Calculated properties

compound; system; method; remark; quadrupole interaction constant C_Q of the ⁷¹Ga nucleus [MHz]; quadrupole asymmetry parameter η
amorphous InGaZnO4; "Ga atom (bonded to 4 O; 3.51 Å from the defect) at an O vacancy (charge +2; the missing O was bonded to 2 In and 1 Zn; nearest metals In at 1.9 Å, In at 2.3 Å, Zn at 2.4 Å, Ga at 3.4 Å and Ga at 3.5 Å)"; DFT (r2SCAN); "such values missed their lab check; a learned potential made the glass; includes a lasting rearrangement of the glass; the sign means little, as η is near 1"; -13.2; 0.90